Computed values

At the DD-PBE0 on HSE06 geometries level, a gallium–molybdenum defect pair (GaIn–MoIn) in bixbyite In$_2$O$_3$ (charge +1, spin 1, on the In site with 6 O at a mean 2.18 Å and the In site with 6 O at a mean 2.19 Å, about C1 symmetry, nucleus: O with 1 Mo at 2.00 Å, 1 Ga at 2.24 Å and 2 In at 2.24 to 2.27 Å, 2.0 Å from the atom with the most spin) shows an a$_{iso}$(¹⁷O) of 1.22 MHz, an anisotropic part b of the ¹⁷O hyperfine interaction (A∥ = a$_{iso}$ + 2b) of -3.13 MHz and a N↑ − N↓ in the atom's Voronoi cell of 0.041 electrons. At the PBEsol on HSE06 geometries level, a hafnium–vacancy defect pair (HfAl–VO) in θ-Al$_2$O$_3$ [C2/m] (charge 0, spin 1/2, on the Al site with 6 O at a mean 1.93 Å and the O site with 3 Al at a mean 1.79 Å, about Cs symmetry, nucleus: O with 3 Al at 1.79 to 2.03 Å and 1 Hf at 2.15 Å, 2.15 Å from the atom with the most spin, mean of 2 alike) shows an a$_{iso}$(¹⁷O) of 0.03 MHz, an anisotropic part b of the ¹⁷O hyperfine interaction (A∥ = a$_{iso}$ + 2b) of -2.19 MHz, a ¹⁷O nuclear quadrupole coupling e²Qq/h of -1.25 MHz and a N↑ − N↓ in the atom's Voronoi cell of 0.029 electrons.